Simulation summary

HSE06 + SOC run on Sb dopant occupying Si site 2 in layer 3 of an amorphous Ti₀.₅₀(Si,Ge)0.50 contact to Si₀.₅Ge₀.₅ (2 Ge and 2 Si nearest neighbors, sample 12) finished: segregation energy from the bulk = -0.92 eV, shift of the electron barrier = -0.960 eV
HSE06 + SOC run on As for Si in plane 5 (site 4, with 4 Si as neighbours) at a contact of amorphous Ti0.50Si0.50 on Si, sample 14 finished: segregation energy from the bulk = -0.32 eV, shift of the electron barrier = -0.700 eV
HSE06 + SOC run on P for Si in plane 4 (site 1, with 2 Ge and 2 Si as neighbours) at a contact of amorphous Ti0.62(Si,Ge)0.38 on Si0.5Ge0.5, sample 2 finished: segregation energy from the bulk = -0.71 eV, shift of the electron barrier = -0.774 eV
HSE06 + SOC run on B-for-Si substitution at plane 4, site 1 (4-fold coordinated by Si) in a-Ti₀.₅₀Si₀.₅₀-on-Si contact sample 26 finished: segregation energy from the bulk = -1.00 eV, shift of the electron barrier = 0.657 eV
r2SCAN (VASP, relaxed) run on B for Ge in the film (site 5, with 2 Ti, 2 Ge and 2 Si as neighbours) at a contact of amorphous Ti0.50(Si,Ge)0.50 on Si0.5Ge0.5, wide sample 9 finished: segregation energy from the bulk = 0.08 eV, shift of the electron barrier = 0.012 eV, volume added by the dopant = -11.9 Å³
HSE06 + SOC run on Sn-for-Si substitution at plane 2, site 1 (4-fold coordinated by Si) in a-Mo₀.₃₃Si₀.₆₇-on-Si contact sample 3 finished: segregation energy from the bulk = -0.23 eV, shift of the electron barrier = -0.047 eV
HSE06 (our DFT code, unrelaxed) run on As substituting for Ge in an amorphous Ti₀.₅₀(Si,Ge)0.50 contact film on Si₀.₅Ge₀.₅ (sample 7, site 3, 1 Ti and 3 Si neighbors) finished: segregation energy from the bulk = -0.95 eV, shift of the electron barrier = -0.142 eV
HSE06 + SOC run on As-for-Si substitution at plane 4, site 1 (4-fold coordinated by Si) in a-Pt₀.₅₀Si₀.₅₀-on-Si contact sample 1 finished: segregation energy from the bulk = -0.77 eV, shift of the electron barrier = -1.206 eV
r2SCAN (VASP, unrelaxed, k points: 4) run on Se for Si in plane 1 (site 2, with 2 Ti and 3 Si as neighbours) at a contact of amorphous Ti0.50Si0.50 on Si, sample 13 finished: segregation energy from the bulk = -1.53 eV, shift of the electron barrier = -0.206 eV
r2SCAN (VASP, relaxed) run on substitutional Sn on Si site 1 (2 Ti and 5 Si neighbors) in layer 1 of the a-Ti₀.₆₂Si₀.₃₈/Si interface (sample 2) finished: segregation energy from the bulk = -0.03 eV, shift of the electron barrier = -0.006 eV, volume added by the dopant = 16.5 Å³
HSE06 + SOC run on In for Ge in the film (site 17, with 5 Ti, 1 Ge and 3 Si as neighbours) at a contact of amorphous Ti0.50(Si,Ge)0.50 on Si0.5Ge0.5, wide sample 3 finished: segregation energy from the bulk = -0.04 eV, shift of the electron barrier = 0.016 eV
r2SCAN (VASP, relaxed) run on S dopant occupying Si site 1 in layer 1 of an amorphous Ti₀.₅₀(Si,Ge)0.50 contact to Si₀.₅Ge₀.₅ (2 Ge and 2 Si nearest neighbors, sample 11) finished: segregation energy from the bulk = -1.45 eV, shift of the electron barrier = -0.107 eV, volume added by the dopant = -0.559 Å³